DFT results

Q: What does r²SCAN+rVV10 with HSE06 band edges give for the cubic PbS(100)/cubic Tl₂PtCl₆(100) interface (remark: this method missed its lab check)?
A: The conduction offset (film less substrate) is -0.04 eV.